First-principles data

Task: estimate the AM05 result for K3AuC4N4 (R3c).
Answer: energy of formation -0.1 eV per atom

Task: estimate the DFT (LDA) result for LaInS2 (Amm2).
Answer: energy of formation -1.6 eV per atom